First-principles data

amorphous InGaZnO4 of low density (4.75 g/cm³), Zn atom (bonded to 4 O at 1.84 to 2.08 Å), defect-free, quenched sample 1 by LAK on r²SCAN geometries (remark: such values missed their lab check; a learned potential made the glass) => ⁶⁷Zn NQCC (C_Q) 29.6 MHz
amorphous mixed oxide of indium, gallium and zinc in the atomic proportions 1:3:6, Zn atom (bonded to 4 O; 3.59 Å from the defect) at an O vacancy (charge 0; the missing O was bonded to 1 In, 2 Ga and 1 Zn; nearest metals Ga at 1.6 Å, Ga at 1.7 Å, Zn at 1.8 Å, In at 2.8 Å and Ga at 3.2 Å) by LAK on r²SCAN geometries (remark: such values missed their lab check; a learned potential made the glass) => ⁶⁷Zn NQCC (C_Q) 50.3 MHz